Simulation summary

Task: estimate the GGA-PBEsol result for Mo2GaC MAX phase (-2.4% strain along [1-100], no Poisson relaxation).
Answer: near-Fermi-level density of states (DOS, window half-width ≈ 0.2 eV) 0.534 states/eV per atom, E_strain 7.645 meV atom⁻¹ and uniaxial stress (tension positive) -8.006 GPa

Q: What does r²SCAN give for HfTaO4 (P-4m2)?
A: The near-Fermi-level density of states (DOS, window half-width ≈ 0.2 eV) is 0.695 states/eV per atom.